With LDA, we obtain for a perovskite (BaTiO3)_8 cell with La occupying 2 of the Ba positions and 1 more left vacant (most stable configuration found, fully relaxed, monoclinic Cm, pseudocubic a ≤ b ≤ c) (remark: the same calculation in PBEsol on the r2SCAN+rVV10 structure missed its lab check) an optical permittivity along a of 6.51, an optical permittivity along b of 6.61 and an optical permittivity along c of 6.61. With PBEsol, we obtain for rutile TiO2 with 1 Al for Ti and 1 F for O in 8 formula units (lowest arrangement found, (001) film at 0% biaxial strain, space group Cm, the ideal rutile cell's axes a ≤ b) (remark: the same calculation in PBEsol on the r2SCAN+rVV10 structure missed its lab check) an optical permittivity along a of 6.25, an optical permittivity along b of 6.25 and an optical permittivity along c of 7.35. With PBEsol on r2SCAN+rVV10 geometries, we obtain for the perovskite polymorph of SrTiO3 ((001) film clamped to the lattice of BaSnO3, space group Ima2, pseudocubic axes a ≤ b) (remark: this method missed its lab check) an optical permittivity along a of 5.00, an optical permittivity along b of 5.00 and an optical permittivity along c of 5.52. With PBEsol, we obtain for perovskite LaScO3 ((001) film at +1% biaxial strain, space group P21/m, pseudocubic axes a ≤ b) (remark: the same calculation in PBEsol on the r2SCAN+rVV10 structure missed its lab check) an optical permittivity along a of 5.12, an optical permittivity along b of 4.96 and an optical permittivity along c of 5.12. Calculations on RP-phase Ba3Hf2O7 (unstressed I4/mmm phase, ideal Ruddlesden-Popper setting with a ≤ b) with PBEsol on r2SCAN+rVV10 geometries (remark: this method missed its lab check) yield an optical permittivity along a of 4.52, an optical permittivity along b of 4.52 and an optical permittivity along c of 4.57. Calculations on Ca-substituted perovskite SrTiO3 (2 Ca on Sr sites per 8 formula units) (orthorhombic Pmm2, single special quasirandom structure, stress-free, pseudocubic axes a ≤ b ≤ c) with LDA (remark: the same calculation in PBEsol on the r2SCAN+rVV10 structure missed its lab check) yield an optical permittivity along a of 6.29, an optical permittivity along b of 6.27 and an optical permittivity along c of 6.10. With LDA, we obtain for TiO2:Sc (rutile, 2 Sc_Ti + 1 V_O in 8 f.u.) (pseudomorphic (110) film on SnO2, lowest-energy arrangement identified, monoclinic Cm, parent rutile axes, a ≤ b) (remark: the same calculation in PBEsol on the r2SCAN+rVV10 structure missed its lab check; for one orientation of the dopants) an optical permittivity along a of 5.78, an optical permittivity along b of 5.81 and an optical permittivity along c of 6.50. With LDA, we obtain for the perovskite polymorph of LaAlO3 ((110) epilayer with 0% biaxial strain, sp. gr. C2/c, pseudocubic a ≤ b) (remark: the same calculation in PBEsol on the r2SCAN+rVV10 structure missed its lab check; its symmetry isn't settled) an optical permittivity along a of 4.75, an optical permittivity along b of 4.75 and an optical permittivity along c of 4.77. With LDA, we obtain for a superlattice of alternating (111) layers of rock-salt MgO and BeO (layers 5 and 1 cation planes thick, unstressed C2/m cell, pseudo-cubic axes ordered a ≤ b ≤ c) (remark: the same calculation in PBEsol on the r2SCAN+rVV10 structure missed its lab check) an optical permittivity along a of 3.09, an optical permittivity along b of 3.09 and an optical permittivity along c of 3.09. With PBEsol, we obtain for the rutile phase of TiO2 ((001) epilayer, strain = 50% of the pseudomorphic value on RhO2, SG P42/mnm, ideal rutile axes a ≤ b) (remark: the same calculation in PBEsol on the r2SCAN+rVV10 structure missed its lab check) an optical permittivity along a of 7.50, an optical permittivity along b of 7.50 and an optical permittivity along c of 8.76. Calculations on the anatase polymorph of TiO2 (pseudomorphic (001) layer, biaxial strain ε∥ = +0.5%, I41/amd, indexed on the ideal anatase cell with b ≥ a) with LDA (remark: the same calculation in PBEsol on the r2SCAN+rVV10 structure missed its lab check) yield an optical permittivity along a of 6.91, an optical permittivity along b of 6.91 and an optical permittivity along c of 6.32. Calculations on In/Mo co-substituted rutile TiO2 (2 In and 1 Mo per 8 f.u., each replacing one Ti) (stress-free orthorhombic cell (Imm2), most stable ordering examined, axes of the rutile prototype with a ≤ b) with PBEsol (remark: the same calculation in PBEsol on the r2SCAN+rVV10 structure missed its lab check) yield an optical permittivity along a of 5.83, an optical permittivity along b of 5.83 and an optical permittivity along c of 6.54.